Simulation summary

SevenNet-l3i5 (machine-learned potential) run on MoNb2Si3Ge3 (C2) finished: G_VRH = 67.92 GPa, polycrystalline Young's modulus (Hill) = 176.1 GPa, polycrystalline Poisson's ratio ν (Hill average) = 0.297, polycrystalline longitudinal sound velocity = 5.776 km/s, shear sound speed (polycrystalline) = 3.106 km/s, Debye temperature Θ_D from the average sound velocity = 415.8 K